Simulation summary

aqueous-phase [Zn(C$_{7}$H$_{3}$NO$_{4}$)(H$_{2}$O)$_{4}$], octahedral, singlet, ligand bound by 1 carboxyl O and 1 ring N; ligand, in any protonation state: dipicolinate by ωB97M-V/SMD//B3LYP-D4 with no outer waters => intrinsic atomic orbital charge on Zn 1.56 e, intrinsic atomic orbital charge on the dipicolinate ligand -1.68 e, mean intrinsic atomic orbital charge per water ligand 0.03 e, intrinsic atomic orbital charge on the most positive H 0.432 e
[Zn(C$_{3}$H$_{4}$N$_{2}$)$_{2}$(OH)(H$_{2}$O)$_{2}$]+ (solvent: water), trigonal bipyramidal, singlet, ligand bound by 2 ring N, protonated at ring N ×2; ligand, in any protonation state: pyrazole by ωB97M-V/SMD//B3LYP-D4 with no outer waters => intrinsic atomic orbital charge on Zn 1.53 e, mean intrinsic atomic orbital charge per pyrazole ligand 0.09 e, intrinsic atomic orbital charge on the hydroxide ligand -0.83 e, mean intrinsic atomic orbital charge per water ligand 0.06 e, intrinsic atomic orbital charge on the most positive H 0.430 e